Simulation summary

compound	system	method	remark	¹⁷O quadrupolar coupling constant C_Q [MHz]	EFG tensor asymmetry
amorphous InGaZnO4 of low density (5.24 g/cm³)	O atom (bonded to 2 In, 1 Ga and 1 Zn; to 1 In, 1 Ga and 2 Zn without the defect; 2.43 Å from the defect) at an O vacancy (charge +2; the missing O was bonded to 2 In and 1 Zn; nearest metals In at 2.0 Å, In at 2.1 Å, Zn at 2.3 Å, Ga at 3.1 Å and Zn at 3.2 Å)	r2SCAN	such values missed their lab check; a learned potential made the glass; includes a lasting rearrangement of the glass	-3.54	0.22